First-principles data

Sr3CaNi2W2O12 in P1, triclinic
functional: r²SCAN+U
energy above hull: 10 meV/atom
density: 6.71 g/cm³

Sc3Pt4Al in P4/mmm, tetragonal
functional: r2SCAN
states at the Fermi level per eV per atom of its element (Sc 3d): 0.47
states at the Fermi level per eV per atom of its element (Pt 5d): 0.24
states at the Fermi level per eV per atom of its element (Al 3p): 0.28

Nb2Fe3Ge in P6_3/mmc, hexagonal
functional: r2SCAN
largest spin moment within a sphere: 2.45 μB
best other order less best altermagnet: -248 meV per magnetic atom

TlCaVS4 in P2_1/m, monoclinic
functional: r²SCAN+rVV10
formation energy: -1.25 eV/atom

MgPdAu2 in I-4m2
functional: r2SCAN
mean Bader charge (Mg): 1.64 e
mean Bader charge (Pd): -0.39 e
mean Bader charge (Au): -0.62 e

SrRh6SiBi3 in P-6m2, hexagonal
functional: r2SCAN
remark: metallic, and in good metals electrons carry most of the heat
bulk over shear modulus: 2.44
longitudinal sound speed: 4.41 km/s
transverse sound speed: 2.27 km/s
mean sound speed: 2.54 km/s
Debye temperature: 286 K
minimum lattice thermal conductivity: 0.71 W/(m K)

Mg4Pt3Zn in I4/mmm, tetragonal
functional: r2SCAN
colour CIELAB (L*): 86
colour CIELAB (a*): 4
colour CIELAB (b*): 2
colour CIELAB (C*): 4

PdPtGa2 in P2_1, monoclinic
functional: r2SCAN
volume: 14.8 Å³/atom

NaLiTi3O7 in Fmmm, orthorhombic
functional: r²SCAN shifted to the HSE06 gap
refractive index at 589 nm (along a): 2.17
refractive index at 589 nm (along b): 2.19
refractive index at 589 nm (along c): 2.20

Fe2Ru3Ir7 in Fmmm, orthorhombic
functional: r2SCAN
states at Fermi level with spin-orbit coupling: 0.82 per eV per atom
cohesive energy with spin-orbit coupling: 6.08 eV/atom

La2IrPt3Ge4 in P-4m2, tetragonal
functional: r2SCAN
states at Fermi level with spin-orbit coupling: 0.57 per eV per atom

Ag2CrBr6 in P-1, triclinic
functional: r²SCAN+U+rVV10
nearest neighbours (Cr–Br): 2.51 Å
nearest neighbours (Ag–Br): 2.69 Å

Y3Mg3Ir2Pt in P-62m, hexagonal
functional: r2SCAN
interband ε2 (0.5 eV): 57
interband ε2 (0.75 eV): 47
interband ε2 (1 eV): 39
interband ε2 (1.25 eV): 41
interband ε2 (1.5 eV): 28
interband ε2 (2 eV): 19

W5Mo4 in C2/m, monoclinic
functional: r2SCAN
states at the Fermi level: 0.45 per eV per atom

PuNBr in P4/nmm, tetragonal
functional: r²SCAN+rVV10
electrons per atom (filled shells, Br 4p): 5.2
band centre from the valence band top (filled shells, Br 4p): -3.62 eV

Ba7Ca3 in Amm2, orthorhombic
functional: r2SCAN
mean Bader charge (Ba): 0.28 e
mean Bader charge (Ca): -0.64 e

CuNiCo4Se8 in F-43m
functional: r2SCAN
states at the Fermi level per eV per atom of its element (Cu 3d): 0.21
states at the Fermi level per eV per atom of its element (Ni 3d): 1.32
states at the Fermi level per eV per atom of its element (Co 3d): 0.56
states at the Fermi level per eV per atom of its element (Se 4p): 0.43

SmAsTe in Pnma, orthorhombic
functional: r²SCAN+rVV10
field gradient Vzz (As): -28.1 ×10²¹ V/m²
field gradient's asymmetry (As): 0.37
quadrupole coupling size (As): 212 MHz
highest NQR line (As): 108 MHz
field gradient Vzz (Te): 5.56 ×10²¹ V/m²
field gradient's asymmetry (Te): 0.29

La6Mg5Ga in Cmmm, orthorhombic
functional: r2SCAN
interband ε2 (0.5 eV): 45
interband ε2 (0.75 eV): 32
interband ε2 (1 eV): 34
interband ε2 (1.25 eV): 35
interband ε2 (1.5 eV): 29
interband ε2 (2 eV): 19

CeAuPb in P6_3/mmc, hexagonal
functional: r2SCAN
calculated band gap with spin-orbit coupling: 0.00 eV

Ca2CuAu3Sn4 in P-4m2
functional: r2SCAN
unscreened plasma energy of free electrons: 5.39 eV
least unscreened plasma energy over polarisations: 5.27 eV
lowest plasmon: 12.37 eV
plasmonic quality −ε1/ε2 at 633 nm: 0.12
sunlight absorbed by an opaque piece: 38 %
daylight through a 10 nm film: 33 %

BaRh4P2 in P4_2/mnm, tetragonal
functional: r2SCAN
mean Bader charge (Ba): 1.20 e
mean Bader charge (Rh): -0.14 e
mean Bader charge (P): -0.33 e

Cs2LiPaSe4 in P2/m, monoclinic
functional: r²SCAN+rVV10
field gradient Vzz (Li): 0.022 ×10²¹ V/m²
field gradient's asymmetry (Li): 0.51
quadrupole coupling size (Li): 0.021 MHz
highest NQR line (Li): 0.011 MHz
field gradient Vzz (Pa): -24.7 ×10²¹ V/m²
field gradient's asymmetry (Pa): 0.99

CsPuP2S7 in P21/c
functional: r²SCAN+rVV10
electron density of states mass: 12 m_e
effective density of conduction states at 300 K: 1e+21 per cm³
distance to the next conduction band of its spin: 0.00 eV
distance to the conduction bottom of the other spin: 1.03 eV
hole density of states mass: 11 m_e
effective density of valence states at 300 K: 8.7e+20 per cm³

PaFe2B6 in Immm
functional: r2SCAN
interband ε2 (0.5 eV): 47
interband ε2 (0.75 eV): 33
interband ε2 (1 eV): 33
interband ε2 (1.25 eV): 32
interband ε2 (1.5 eV): 27
interband ε2 (2 eV): 26

PrSi2 in I4_1/amd, tetragonal
functional: r2SCAN
reflectance (450 nm): 55 %
reflectance (550 nm): 58 %
reflectance (633 nm): 61 %
reflectance (650 nm): 61 %

Ag6Br5F in P3m1, trigonal
functional: r²SCAN+rVV10
electron mass (in the ab plane): 0.36 m_e
electron mass (along c): 0.29 m_e

NaLuCu2P2 in P-3m1, trigonal
functional: r2SCAN
wavelength (dip in reflectance): 410 nm
reflectance (dip in reflectance): 30 %

Ca2Cu15Al2 in R-3m, rhombohedral
functional: r2SCAN
mean Bader basin volume (Ca): 13.0 Å³
mean Bader basin volume (Cu): 14.4 Å³
mean Bader basin volume (Al): 10.7 Å³

MnGe2Cl6 in C2/m, monoclinic
functional: r²SCAN+U+rVV10
nearest neighbours (Mn–Cl): 2.44 Å
nearest neighbours (Ge–Cl): 2.47 Å

Tl3B3Se10 in P-1, triclinic
functional: r²SCAN with spin–orbit coupling
valence spin splitting: 0.00 meV
valence spin splitting coefficient α: 0.00 eV Å
conduction spin splitting: 0.00 meV
conduction spin splitting coefficient α: 0.00 eV Å

TiTaFeRu in P4mm, tetragonal
functional: r2SCAN
calculated band gap with spin-orbit coupling: 0.00 eV